Calculated properties

compound; space group; method; volume [Å³ per atom]
orthorhombic Nb2WCo5; Imm2; DFT (PBEsol); 12.4